DFT results

Calculations on the reaction O-H* + MoCl5 → O-MoCl4* + HCl at a full inhibitor layer of butyltrihydroxysilane (bound by Si(nBu)(OH)3 + H* → SiC4H11O2* + H2O; 2.8 per nm²) on a-SiO$_2$ (4.1 OH/nm²) (supercell area 1.45 nm², p$_{gas}$ = 10 Pa) with transition-state theory on HSE06-D3(BJ)//r²SCAN+rVV10 (remark: not checked against measurements; one patch of a glass that a learned potential made; the slab has a lower form; with estimated vibrations) yield a common logarithm of the net per-site reaction rate in s⁻¹ at 250 °C, competition from other reactions ignored of -6.4, a common logarithm of the net per-site reaction rate in s⁻¹ at 400 °C, competition from other reactions ignored of -5.1 and a common logarithm of the net per-site reaction rate in s⁻¹ at 550 °C, competition from other reactions ignored of -4.2.

Calculations on the reaction RuO4 → RuO3* + O* at a full inhibitor layer of butanoic acid (bound by nPrCOOH → C4H7O2* + ½ H2; 6.1 per nm²), less one molecule per cell, on clean Cu(111) surface (supercell area 1.48 nm², p$_{gas}$ = 10 Pa) with transition-state theory on rev-vdW-DF2//r²SCAN+rVV10 (remark: not checked against measurements; from a constrained structure, not a true saddle; the adsorbed precursor is ionized, so this holds only at about one per cell; the inhibitors move aside, over an unknown barrier; the rate leaves out the wait in a deeper state, so may be far too fast; the top may be a constrained point on the way into the layer; with estimated vibrations) yield a common logarithm of the net per-site reaction rate in s⁻¹ at 150 °C, competition from other reactions ignored of 3.2, a common logarithm of the net per-site reaction rate in s⁻¹ at 250 °C, competition from other reactions ignored of 2.6 and a common logarithm of the net per-site reaction rate in s⁻¹ at 350 °C, competition from other reactions ignored of 0.9.

Calculations on the reaction HfCp(NMe2)3 → Hf(C5H5)(NMe2)2* + NMe2* (HfCp(NMe2)3 = (cyclopentadienyl)tris(dimethylamido)hafnium) at a full inhibitor layer of isopropanol (bound by iPrOH → C3H7O* + ½ H2; 3.8 per nm²) on clean Ru(0001) surface (supercell area 1.57 nm², p$_{gas}$ = 10 Pa) with transition-state theory on r²SCAN+rVV10 (remark: not checked against measurements; from a constrained structure, not a true saddle; the final products' energy is unknown; the inhibitors move aside, over an unknown barrier; with estimated vibrations) yield a common logarithm of the net per-site reaction rate in s⁻¹ at 150 °C, competition from other reactions ignored of -27.6, a common logarithm of the net per-site reaction rate in s⁻¹ at 250 °C, competition from other reactions ignored of -23.6 and a common logarithm of the net per-site reaction rate in s⁻¹ at 350 °C, competition from other reactions ignored of -20.9.

Calculations on the reaction [Cl]* + Hf(NMe2)4 → NMe2* + [Cl]Hf(NMe2)3 (Hf(NMe2)4 = tetrakis(dimethylamido)hafnium) at a full inhibitor layer of trichloro(propyl)silane (bound by Si(nPr)Cl3 → SiC3H7* + 3 Cl*; 1.3 per nm²) on clean W(110) surface (supercell area 1.48 nm², p$_{gas}$ = 10 Pa) with transition-state theory on rev-vdW-DF2//r²SCAN+rVV10 (remark: not checked against measurements; from a constrained structure, not a true saddle; with estimated vibrations) yield a common logarithm of the net per-site reaction rate in s⁻¹ at 150 °C, competition from other reactions ignored of 1.0, a common logarithm of the net per-site reaction rate in s⁻¹ at 250 °C, competition from other reactions ignored of -0.5 and a common logarithm of the net per-site reaction rate in s⁻¹ at 350 °C, competition from other reactions ignored of -1.4.

With transition-state theory on optB88-vdW//r²SCAN+rVV10, we obtain for the reaction O-H* + Ru(EtCp)2 → O-Ru(EtCp)* + EtCpH (Ru(EtCp)2 = bis(ethylcyclopentadienyl)ruthenium) at a full inhibitor layer of aniline (bound by aniline + OH* → C6H6N* + H2O; 4.5 per nm²) on a-Al$_2$O$_3$ (7.2 OH/nm²) (supercell area 1.11 nm², p$_{gas}$ = 10 Pa) (remark: not checked against measurements; from a constrained structure, not a true saddle; one patch of a glass that a learned potential made; the final products' energy is unknown; the slab has a lower form; with estimated vibrations) a common logarithm of the net per-site reaction rate in s⁻¹ at 150 °C, competition from other reactions ignored of -101.9, a common logarithm of the net per-site reaction rate in s⁻¹ at 250 °C, competition from other reactions ignored of -82.9 and a common logarithm of the net per-site reaction rate in s⁻¹ at 350 °C, competition from other reactions ignored of -70.0.

With transition-state theory on ωB97M-V//r²SCAN+rVV10, we obtain for the reaction [C2H3O2]* + Ru(dmpd)2 → dmpd* + [C2H3O2]Ru(dmpd) (Ru(dmpd)2 = bis(2,4-dimethylpentadienyl)ruthenium) at a full inhibitor layer of acetic acid (bound by AcOH + NH2* → C2H3O2* + NH3; 4.3 per nm²), less one molecule per cell, on a-Si$_3$N$_4$ with 4.3 NH$_2$/nm² and 4.3 NH/nm² (supercell area 1.16 nm², p$_{gas}$ = 10 Pa) (remark: not checked against measurements; from a constrained structure, not a true saddle; its edge-sharing tetrahedra may be unusually reactive; one patch of a glass that a learned potential made; the final products' energy is unknown; the slab has a lower form; with estimated vibrations) a common logarithm of the net per-site reaction rate in s⁻¹ at 150 °C, competition from other reactions ignored of -45.7, a common logarithm of the net per-site reaction rate in s⁻¹ at 250 °C, competition from other reactions ignored of -37.4 and a common logarithm of the net per-site reaction rate in s⁻¹ at 350 °C, competition from other reactions ignored of -31.7.

With transition-state theory on rev-vdW-DF2//r²SCAN+rVV10, we obtain for the reaction [CH3S]* + Mo(CO)6 → [CH3S]Mo(CO)5* + CO at a full inhibitor layer of methanethiol (bound by MeSH → CH3S* + ½ H2; 7.8 per nm²) on clean Mo(110) surface (supercell area 1.54 nm², p$_{gas}$ = 10 Pa) (remark: not checked against measurements; a product has no bond to the surface, and might desorb; from a constrained structure, not a true saddle; with estimated vibrations) a common logarithm of the net per-site reaction rate in s⁻¹ at 150 °C, competition from other reactions ignored of -24.3, a common logarithm of the net per-site reaction rate in s⁻¹ at 250 °C, competition from other reactions ignored of -20.4 and a common logarithm of the net per-site reaction rate in s⁻¹ at 350 °C, competition from other reactions ignored of -17.7.

Calculations on the reaction O-[C3H9Si]* + Hf(NMe2)4 → O-Hf(NMe2)3* + [C3H9Si]NMe2 (Hf(NMe2)4 = tetrakis(dimethylamido)hafnium) at a full inhibitor layer of methoxytrimethylsilane (bound by SiMe3(OMe) + H* → SiC3H9* + CH4O; 2.5 per nm²), less one molecule per cell, on a-HfO$_2$ (6.7 OH/nm²) (supercell area 1.19 nm², p$_{gas}$ = 10 Pa) with transition-state theory on optB88-vdW//r²SCAN+rVV10 (remark: not checked against measurements; one patch of a glass that a learned potential made; with estimated vibrations) yield a common logarithm of the net per-site reaction rate in s⁻¹ at 150 °C, competition from other reactions ignored of -11.9, a common logarithm of the net per-site reaction rate in s⁻¹ at 250 °C, competition from other reactions ignored of -11.1 and a common logarithm of the net per-site reaction rate in s⁻¹ at 350 °C, competition from other reactions ignored of -10.6.

Calculations on the reaction MoO2Cl2 → MoO2Cl* + Cl* at a full inhibitor layer of 1-hexyne (bound by BuCCH → C6H9* + ½ H2; 5.6 per nm²) on bare TiN(100) (1.78 nm² cell, gas at 10 Pa) with transition-state theory on r²SCAN+rVV10 (remark: not checked against measurements; from a constrained structure, not a true saddle; the top may be a constrained point on the way into the layer; with estimated vibrations) yield a common logarithm of the net per-site reaction rate in s⁻¹ at 250 °C, competition from other reactions ignored of -1.5, a common logarithm of the net per-site reaction rate in s⁻¹ at 400 °C, competition from other reactions ignored of -1.3 and a common logarithm of the net per-site reaction rate in s⁻¹ at 550 °C, competition from other reactions ignored of -1.1.

With transition-state theory on r²SCAN+rVV10, we obtain for the reaction HfCl4 → HfCl3* + Cl* (with further changes of bonds) on NiSi(010) (bare, space group Pnma, shortest axis b) (supercell area 1.13 nm², p$_{gas}$ = 10 Pa) (remark: this method missed its lab check on sticking probabilities; includes a rearrangement of the surface; other bonds change too; the product can fall back, so it assumes a further step that takes 1 s; the product is barely a minimum; the slab has a lower form) a common logarithm of the net per-site reaction rate in s⁻¹ at 150 °C, competition from other reactions ignored of -4.7, a common logarithm of the net per-site reaction rate in s⁻¹ at 250 °C, competition from other reactions ignored of -3.6, a common logarithm of the net per-site reaction rate in s⁻¹ at 350 °C, competition from other reactions ignored of -2.9 and a common logarithm of the net per-site reaction rate in s⁻¹ at 450 °C, competition from other reactions ignored of -2.4.

Calculations on the reaction N-H* + SnCl4 → N-SnCl3* + HCl on amorphous Si$_2$N$_2$O surface model with NH$_2$, OH and NH groups at respective areal densities of 1.7, 3.4 and 3.4 nm⁻² (supercell area 1.18 nm², p$_{gas}$ = 10 Pa) with transition-state theory on r²SCAN+rVV10 (remark: this method missed its lab check on sticking probabilities; a higher saddle may lie on the way; an upper limit; its edge-sharing tetrahedra may be unusually reactive; one patch of a glass that a learned potential made; the slab has a lower form) yield a common logarithm of the net per-site reaction rate in s⁻¹ at 150 °C, competition from other reactions ignored of 1.2, a common logarithm of the net per-site reaction rate in s⁻¹ at 250 °C, competition from other reactions ignored of 2.2, a common logarithm of the net per-site reaction rate in s⁻¹ at 350 °C, competition from other reactions ignored of 2.2 and a common logarithm of the net per-site reaction rate in s⁻¹ at 450 °C, competition from other reactions ignored of 2.0.

With transition-state theory on HSE06-D3(BJ)//r²SCAN+rVV10, we obtain for the reaction [C2H3O2]* + Ru(EtCp)2 → EtCp* + [C2H3O2]Ru(EtCp)* (Ru(EtCp)2 = bis(ethylcyclopentadienyl)ruthenium) at a full inhibitor layer of acetic acid (bound by AcOH + OH* → C2H3O2* + H2O; 5.6 per nm²), less one molecule per cell, on Cu2O(100) with 5.6 bridging OH per nm² (a model of copper's native oxide) (1.43 nm² cell, gas at 10 Pa) (remark: not checked against measurements; from a constrained structure, not a true saddle; the constraint may raise the top; the product can fall back, so it assumes a further step that takes 1 s; with estimated vibrations) a common logarithm of the net per-site reaction rate in s⁻¹ at 150 °C, competition from other reactions ignored of -43.2, a common logarithm of the net per-site reaction rate in s⁻¹ at 250 °C, competition from other reactions ignored of -37.7 and a common logarithm of the net per-site reaction rate in s⁻¹ at 350 °C, competition from other reactions ignored of -34.0.